Calculated properties

Q: What does DFT (r2SCAN) give for LaScMg2Ag4 (No. 166)?
A: The Re(ε) at 633 nm is -5.2 and the dielectric loss factor ε″ at 633 nm wavelength is 13.

Task: estimate the DFT (r2SCAN) result for KYB<sub>12</sub> (Fm-3m).
Answer: nearest-neighbour spacing d(B–B) 1.68 Å, closest K–B contact distance 3.05 Å and closest Y–B contact distance 3.05 Å

Q: What does r2SCAN+rVV10 give for C<sub>12</sub>H<sub>9</sub>ClN<sub>2</sub>O<sub>4</sub> (P-1)?
A: The ratio of bulk to shear moduli (K/G) is 2.78, the longitudinal sound velocity v<sub>L</sub> is 3.69 km/s, the speed of sound (transverse waves) is 1.82 km/s, the Debye sound velocity v<sub>D</sub> is 2.04 km/s, the Debye temperature θ<sub>D</sub> is 283 K and the amorphous limit of the lattice thermal conductivity is 0.88 W/(m·K).

Task: estimate the DFT (r2SCAN) result for Ti12ZnSn3 (Pmmm).
Answer: mean Ti Bader volume 14.5 Å3, mean Zn Bader volume 22.6 Å3 and mean Sn Bader volume 28.4 Å3